formula  space group  case  method  remark  result
Al2O3 on Al0.25Ga0.75N(0001)  -  O vacancy (charge +2; 1.1 Å into the amorphous Al2O3 from the interface at the N face (000-1) of Al0.25Ga0.75N; nearest its centre are Al at 2.1 Å, Al at 2.5 Å and O at 2.5 Å) in a stack  PBEsol on HSE06 geometries  atoms' shifts narrowly missed their lab check; one small model of the interface; the glass has partly ordered; includes a wider rearrangement of the stack  defect-induced N 1s BE shift without final-state effects (one atom 2.7 Å from the defect center, lower signed value of the 2 site types there) 0.94 eV; defect-induced chemical shift of the nitrogen 1s binding energy (initial state, one atom, higher-valued of 2 environments at 2.7 Å from the defect centre) 1.05 eV; change in initial-state O 1s binding energy caused by the defect at one atom 2.7 Å from its centre 0.75 eV; initial-state contribution to the defect-induced O 1s binding-energy shift ΔE_B, averaged over 2 atoms at a distance of 3.1 Å from the defect center 0.12 eV; change in initial-state Ga 2p binding energy caused by the defect at one atom 3.1 Å from its centre 0.56 eV; change in initial-state O 1s binding energy caused by the defect at one atom 3.2 Å from its centre 0.10 eV
perovskite compound SrTiO₃  -  fully strained (001)-oriented film on CaRuO₃, I4cm symmetry, pseudocubic axes a ≤ b  DFT (LDA)  not checked against measurements; the cell is polar, so this may be a frozen ferroelectric's response; omits the quantum motion that keeps real SrTiO3 non-polar  ionic contribution to the polarization based on formal charges 12.1 μC/cm2
elementary step Ir(CH₂CHCH₂)₂* + H* → Ir(CH₂CHCH₂)* + CH₃CHCH₂* on Ir(211)  -  -  harmonic transition-state theory on RPBE//rev-vdW-DF2  -  lg(k_f/s⁻¹) at 200 °C, site-normalised, unit coverages -0.1; lg(k_f/s⁻¹) at 300 °C, site-normalised, unit coverages 2.2; lg(k_f/s⁻¹) at 400 °C, site-normalised, unit coverages 3.8; log10 of the reverse rate constant in s⁻¹ at 300 °C, per site at unit coverages 0.4
an isolated pair of neutral O and I atoms  -  lowest electronic state found, relative to the separate atoms  scalar-relativistic ωB97M-V  not checked against measurements  interaction energy at a separation of 0.2 Å 7804.6 eV; interaction energy at a separation of 0.25 Å 4811.2 eV; interaction energy at a separation of 0.3 Å 3170.7 eV; interaction energy at a separation of 0.35 Å 2210.2 eV; interaction energy at a separation of 0.4 Å 1593.1 eV; interaction energy at a separation of 0.45 Å 1162.3 eV
the gas-phase dissociation Cu(acac)(N2) → Cu(acac) + N2  -  acac: acetylacetonato  PBE0-D3(BJ)//ωB97X-D3(BJ)  not checked against measurements  D_0 0.83 eV
amorphous Ga2O3  -  Ga atom (with a share of the trapped electrons; neighbours O at 1.96, 1.97, 1.98 and 2.17 Å; nearest metal Ga at 2.52 Å; 1.72 Å from the defect) at an O vacancy (charge 0; the missing O was bonded to 3 Ga; nearest metals Ga at 1.3 Å, Ga at 1.7 Å, Ga at 2.4 Å, Ga at 3.3 Å and Ga at 3.7 Å)  DFT (r2SCAN)  such values missed their lab check; a learned potential made the glass  C_Q (e²qQ/h) of ⁷¹Ga -16.2 MHz; asymmetry parameter η of the electric field gradient tensor 0.34
gas-phase dissociative ionization e⁻ + AlH3(PMe3) → AlH2(PMe3) + H⁺ + 2 e⁻  -  -  B2GP-PLYP-D3(BJ)//ωB97X-D3(BJ)  not checked against measurements  thermochemical onset at 0 K 17.11 eV
monoclinic HfO₂(001) film with TaN(001) top and bottom electrodes  -  Hf atom (bonded to 5 O at 2.02 to 2.25 Å and 1 N at 2.20 Å; 2.4 Å into the monoclinic HfO2(001) from the electrode's outer plane) in a stack  LAK ΔSCF on r²SCAN geometries  atoms' shifts narrowly missed their lab check; one small model of the interface; the stack has a lower, rebuilt form; a final state screened by an electron from the metal, up to 1 eV under the poorly screened one; the oxide's binding energies are probably too high  Hf 4f core-level shift relative to the free HfF₄ molecule (solid BE from E_F, molecular BE from E_vac) -8.30 eV
the gas-phase reaction WO2Cl2 → WO2Cl + Cl  -  -  r²SCAN-D4//PBE0-D3(BJ)  -  bond strength as the dissociation enthalpy at T = 298 K 457.0 kJ/mol
Al₂O₃  -  recoil event initiated on the aluminum sublattice, corundum-type, single 27.1 eV recoil event in a cell of 190 atoms at 0 K, primary knock-on atom bonded to 6 O, launched ~3° off [0001] and 46° off the vector to a bonded neighbour, aimed to miss the Al atom 2.6 Å ahead by 0.1 Å  PBEsol on r²SCAN geometries  not checked against measurements  total formation energy of the relaxed residual defects 2.27 eV
Cu  Fm3̄m, no. 225  cleavage along a (111) plane doped with Zn at Cu sites, 1 Zn per 4 primitive in-plane unit cells (planar density 4.52 × 10¹⁴ cm⁻²), electrically neutral cell, fracture plane between layers initially 2.06 Å apart  r²SCAN+rVV10 on r²SCAN geometries  not checked against measurements  change in rigid work of separation per Zn atom relative to the pure crystal -0.26 eV; maximum traction under rigid separation (estimated at the r2SCAN peak-traction opening) 22.8 GPa; relative change in cohesive strength vs. the pure crystal (estimated at the r2SCAN peak-stress separation) -5.3 %
supported Pt_2 cluster on a graphene sheet  -  prior to any reaction with the substrate  DFT (PBEsol)  the same calculation in r2SCAN+rVV10 missed its lab check  energy of the heaped or upright form less the flat-lying form -0.02 eV
gaseous As(iPr)Cl  -  name: chloro(isopropyl)arsenic  ωB97M-V//ωB97X-D3(BJ)  not checked against measurements  adiabatic ionization energy 7.88 eV
surface reaction AlFI₃_ads → AlI₃_ads + F_ads on IrAl(110), Al/Ir termination  -  -  rev-vdW-DF2  this method missed its lab check; a bond is so stretched that an adsorbate may be little more than its pieces; the barrier may be far too high, as the path may not begin at the reactant's lowest pose; only an estimate, as no saddle converged  energy barrier for the surface reaction from the adsorbed initial state 1.75 eV
zinc-blende SZn  F4̄3m, no. 216  Pᵢ diffusion, path: the lowest for long-range travel, charge -1  hybrid DFT (HSE06)  not checked against measurements  E_m 0.81 eV
CsCl-type RuAl(110) on both sides of 7 atomic planes of N-terminated rock-salt TaN(111)  -  layers given from bottom to top, coincidence supercell of 8:12:8 surface cells, strain ≤ 3%, close-packed directions rotated by 7° then 7° from one crystal to the next  DFT (PBEsol)  the same calculation in r2SCAN missed its lab check; an idealized interface; a layer is distorted or partly rebuilt  work of adhesion between TaN and upper RuAl 2.13 J/m2
wurtzite ZnO alloyed with Mg at 50% of the cation sites  -  (0001) film, +2% biaxial strain, Zn₂₄Mg₂₄O₄₈ SQS cell, homogeneous polarization switching via the h-BN-like structure  r²SCAN+rVV10  -  volume per cation site at the transition state 21.26 Å³; axial ratio c/a at the transition state 1.351; calculated energy band gap (at the transition state) 2.59 eV
gas-phase dissociation Al(acac)3 → Al(acac)2 + acac  -  acac: acetylacetonato  ωB97M-V//ωB97X-D3(BJ)  not checked against measurements  D_0 4.59 eV
amorphous In-Ga-Zn oxide (In:Ga:Zn = 1:1:2)  -  O atom (bonded to 1 In and 3 Zn; 2.52 Å from the defect) at an O vacancy (charge 0; the missing O was bonded to 2 In and 2 Zn; nearest metals Zn at 1.7 Å, In at 1.8 Å, In at 2.5 Å, Zn at 2.6 Å and Zn at 3.5 Å)  DFT (r2SCAN)  such values missed their lab check; a learned potential made the glass  ¹⁷O C_Q 2.26 MHz; asymmetry parameter η of the electric field gradient tensor 0.09
gaseous SiCl2(OSiMe3)  -  name: dichloro(trimethylsiloxo)silicon  binary-encounter-Bethe (BEB) theory on Hartree-Fock orbitals with an ωB97M-V threshold  not checked against measurements  σ_ion (total, electron impact, 70 eV) 21.1 Å²; σ_ion (total, electron impact, 100 eV) 20.5 Å²; σ_ion (total, electron impact, 200 eV) 16.1 Å²; σ_ion (total, electron impact, 500 eV) 9.37 Å²; σ_ion (total, electron impact, 1000 eV) 5.65 Å²
oxygen-vacancy–nitrogen complex near the interface of an amorphous Al₂O₃ film on amorphous InGaZnO₄  -  distance from interface 2 into the amorphous InGaZnO₄: 2.5 Å  hybrid DFT (HSE06)  one site in one model; a nearby site is lower; a lower state of another sort isn't counted; includes a wider rearrangement of the stack; not checked against measurements  energy released on binding a free N atom, with the defect in charge state +1 both before and after 5.22 eV
dissociative electron attachment to gas-phase PO₂(OH) forming OH⁻ and PO₂  -  -  CCSD(T)//ωB97X-D3(BJ)  not checked against measurements  thermochemical onset at 0 K 2.76 eV
Cu/Mo(100) (single adatom)  -  -  transition-state theory on r²SCAN+rVV10 with PBEsol's prefactor  this method missed its lab check on barriers; the slab's magnetism may be an artefact  single-path hopping rate in the most favourable direction at 25 °C 0.46 s⁻¹; single-path hopping rate in the most favourable direction at 100 °C 180 s⁻¹; single-path hopping rate in the most favourable direction at 250 °C 170000 s⁻¹; single-path hopping rate in the most favourable direction at 400 °C 7.6e+06 s⁻¹
Si–Ge bond cleavage in SiHF₂-GeH₃ (a cluster model of SiGe) by HF₂⁻ in aqueous solution  -  3 additional explicit water molecules, 1 M etchant, associative mechanism  ωB97M-V/SMD//B3LYP-D4  this method missed its lab check  Gibbs free energy of the reactant complex relative to the separated reactants at 25 °C 27.0 kJ/mol; Gibbs free energy of the first intermediate (adduct) relative to the separated reactants at 25 °C -6.8 kJ/mol; free energy of the second transition state (Si–F bond formation and hydrogen transfer) with respect to the isolated reactants at 25 °C 21.7 kJ/mol; free energy of intermediate 2 (an adduct) with respect to the isolated reactants at 25 °C 15.5 kJ/mol; Gibbs free energy of TS3 (Si-Ge bond cleavage) relative to the separated reactants at 25 °C 28.6 kJ/mol; Gibbs free energy change ΔG from the free reactants to the 3rd intermediate (bond broken, central atom bearing a new group) at 25 °C -9.5 kJ/mol